DFT (PBE) predicts that C [No. 227] (uniaxial ε_[001] = +4.5%, ε⊥ = 0) has a minimum optical phonon frequency ω_min at the Γ point (imaginary modes negative) of 1209 cm-1, an average ε∞ of 5.952, a mean long-wavelength refractive index of 2.440 and a birefringence (ne − no) of 0.108. In experiments on unstrained C (diamond, Fd-3m), the electronic permittivity is 5.66 (square of optical refractive index) and the refractive index is 2.417 (white light). In experiments on unstrained C (graphite, P63/mmc), the size of the birefringence is 0.5 (single crystal). DFT (PBE) predicts that Mo5WN6 [No. 12] (+3% axial strain in the [001] direction) has an average DOS within approximately ±0.4 eV of the Fermi level of 0.490 states/eV per atom. PBE+D3(BJ) predicts that ordered NbS0.5Se1.5 [No. 187] has a cell volume per atom of 21 Å³ per atom. DFT (PBE) gives Ni3Dy2Si6 [No. 65] an a-axis lattice constant of 9.233 Å, a lattice parameter b of 10.38 Å and a c of 3.679 Å. DFT (PBEsol) gives ordered LiAgSe0.5Te0.5 [No. 99] a theoretical density of 6.125 g/cm3, a nearest-neighbor distance averaged over all atoms of 2.738 Å, an a-axis lattice constant of 4.154 Å, a c of 6.853 Å and a mean distance d_avg of the 9 nearest atoms from the Li site of 2.975 Å. DFT (PBEsol) predicts that AlGaNSb [No. 156] (keeping the GaAlNAs lattice) has a nearest-neighbor distance averaged over all atoms of 2.048 Å and a mean distance d_avg of the 4 nearest atoms from the Sb site of 2.505 Å. rigid-ion Morse (force field) predicts that AlCuSiO4 [No. 24] (pressure: 3 GPa) has a cell volume per atom of 10 Å³ per atom. DFT (PBEsol) predicts that IrPtGeSi [No. 6] has a mean distance d_avg of the 10 nearest atoms from the Ir site of 2.656 Å. MACE-MPA-0 (machine-learned potential) gives ordered Ga0.5Al0.5N [No. 46] a ΔHf of -1.0 eV per atom. r2SCAN meta-GGA gives GaN [No. 225] (keeping the AlN lattice) a GH of 254.1 GPa, a Hill-averaged Young's modulus of 638.9 GPa, an elastic stiffness coefficient c11 of 735.1 GPa, an elastic stiffness coefficient c12 of 290.3 GPa and an elastic stiffness coefficient c44 of 277.8 GPa. In experiments on unstrained GaN (P63mc), the shear modulus is 118 GPa and the Young's modulus is 294 GPa. DFT (PBEsol) predicts that TaTiW2 [Pmmm] has a ΔHf of 0.0 eV per atom. DFT (PBE) gives MoCrBiAgO8 [No. 82] (biaxially strained by -2% in the (110) plane) a cell volume per atom of 13 Å³ per atom.